{"formula": "4H-SiC", "case": "Ru_Si, 4H polytype, charge +1, spin 1/2, on the hexagonal site of Si, about C1 symmetry, nucleus: Si with 4 C at 1.87 to 1.90 Å, 3.11 Å from the atom with the most spin", "xc": "r2SCAN on HSE06 geometries", "remark": "sensitive to the k-mesh; rough, as it's sensitive to the k-mesh; the isotropic part lacks core polarization", "²⁹Si isotropic hyperfine coupling constant [MHz]": -18.1, "A_dip(²⁹Si) (A∥ = A_iso + 2A_dip) [MHz]": -2.56}